[DD-RSH-CAM] B4C (Cm), interstitial Ar (remark: the guest may have taken a host atom's site): distance between Ar and its nearest neighbor C in the +2 charge state = 1.70 angstrom, distance between Ar and its nearest neighbor C in the 0 charge state = 1.71 angstrom, distance between Ar and its nearest neighbor C in the -2 charge state = 1.73 angstrom